Formula  System  Functional  Remark  Result
α-cristobalite SiO2(101) surface with a single-silanol density of 4.9 nm⁻²  reaction O-Fe(C5H5)* + N2H4 → O-Fe(NHNH2)* + CpH (co-reactant's ligand exchange; following O-H* + FeCp2 → O-Fe(C5H5)* + CpH; the grafted Fe is bonded to one O and one OH of the surface), surface supercell of 1.63 nm²  transition-state theory on r2SCAN+rVV10  this method missed its lab check on barriers; a lower path may exist; the products lie above the transition state  log10 of the surface reaction rate constant in s⁻¹, starting from the adsorbed state, at 400 °C 2.7
hydroxylated α-Al2O3 (0001) with a bridging OH density of 15.3 nm⁻²  reaction O-H* + O-Al(OH)2* → (O)2Al(OH)* + H2O (condensation; following O-H* + AlMe3 → O-AlMe2* + CH4 and then O-AlMe2* + H2O → O-AlMe(OH)* + CH4 and then O-AlMe(OH)* + H2O → O-Al(OH)2* + CH4; the grafted Al is bonded to one O and one OH of the surface), simulation cell of area 1.37 nm²  transition-state theory on RPBE//r2SCAN+rVV10  not checked against measurements  log₁₀ k at 100 °C (barrier crossing, k in s⁻¹) 3.5; log₁₀ k at 200 °C (barrier crossing, k in s⁻¹) 5.4; log₁₀ k at 300 °C (barrier crossing, k in s⁻¹) 6.6; log₁₀ k at 400 °C (barrier crossing, k in s⁻¹) 7.5
Cl-terminated Si(001)-(2×1)  reaction P(SiH3)3(g) + Cl* → P(SiH3)2* + SiH3Cl(g) (exchange with a surface group; the two bonds swap partners) at a surface Si atom, simulation cell of area 2.36 nm²  transition-state theory on HSE06-D3(BJ)//r2SCAN+rVV10 with a ωB97M-V cluster correction  not checked against measurements  base-10 logarithm of the forward reaction rate constant (s⁻¹) from the adsorbed complex at 800 °C 3.0; base-10 logarithm of the forward reaction rate constant (s⁻¹) from the adsorbed complex at 1000 °C 4.0
β-Si3N4(0001) terminated with 6.0 NH2 and 6.0 NH groups per nm²  reaction N-H* + N-Sn(NMe2)3* → (N)2Sn(NMe2)2* + HNMe2 (later ligand exchange; following N-H* + Sn(NMe2)4 → N-Sn(NMe2)3* + HNMe2; the grafted Sn is bonded to one NH of the surface), simulation cell of area 1.50 nm²  transition-state theory on RPBE//r2SCAN+rVV10  r2SCAN+rVV10 missed its lab check on barriers; may be largely strain  log₁₀ k at 100 °C (barrier crossing, k in s⁻¹) -4.0; log₁₀ k at 200 °C (barrier crossing, k in s⁻¹) -0.5; log₁₀ k at 300 °C (barrier crossing, k in s⁻¹) 1.8; log₁₀ k at 400 °C (barrier crossing, k in s⁻¹) 3.4
bixbyite In2O3(111) with a bridging hydroxyl coverage of 3.4 OH/nm²  reaction O-H* + SnMe(NMe2)3 → O-SnMe(NMe2)2* + HNMe2 (first ligand exchange), surface supercell of 1.78 nm²  transition-state theory on rev-vdW-DF2//r2SCAN+rVV10  r2SCAN+rVV10 missed its lab check on barriers; a barrierless path may exist; the products lie above the transition state; the saddle may be that of another motion  log10 of the rate constant in s⁻¹ from an intermediate at 100 °C 11.0; log10 of the rate constant in s⁻¹ from an intermediate at 200 °C 11.4; log10 of the rate constant in s⁻¹ from an intermediate at 300 °C 11.6; log10 of the rate constant in s⁻¹ from an intermediate at 400 °C 11.8
Ta(110) with 3.3 Cl per nm² on its terrace  etch step *TaOCl + *Cl → TaOCl2(g) (the Ta is an adatom, and takes Cl from the terrace), 1.23 nm² cell  transition-state theory on RPBE//r2SCAN+rVV10  not checked against measurements; a higher saddle may lie on the way; the products lie above the transition state  log10 k for crossing the barrier at 25 °C (k in s⁻¹) -5.3; log10 k for crossing the barrier at 250 °C (k in s⁻¹) 2.4; log10 k for crossing the barrier at 600 °C (k in s⁻¹) 6.5
hydroxylated hexagonal La2O3(0001) at a coverage of 10.0 OH per nm²  reaction O-H* + O-AlMe(OiPr)* → (O)2Al(OiPr)* + CH4 (later ligand exchange; following O-H* + AlMe2(OiPr) → O-AlMe(OiPr)* + CH4; the grafted Al is bonded to one O and one OH of the surface), surface supercell of 1.20 nm²  transition-state theory on RPBE//r2SCAN+rVV10  r2SCAN+rVV10 missed its lab check on barriers; may be largely strain  log10 k (k in s⁻¹) at 100 °C 0.6; log10 k (k in s⁻¹) at 200 °C 3.2; log10 k (k in s⁻¹) at 300 °C 4.9; log10 k (k in s⁻¹) at 400 °C 6.1
unpassivated Rh(111) surface  reaction NMe2* → NMe* + CH3* (ligand's decomposition on a metal; following HNMe2 → NMe2* + H), surface supercell of 0.99 nm²  transition-state theory on rev-vdW-DF2//r2SCAN+rVV10  not checked against measurements; its electronic state is in doubt; r2SCAN+rVV10's magnetism here may be an artefact  log10 k (k in s⁻¹) at 100 °C -6.6; log10 k (k in s⁻¹) at 200 °C -2.4; log10 k (k in s⁻¹) at 300 °C 0.4; log10 k (k in s⁻¹) at 400 °C 2.3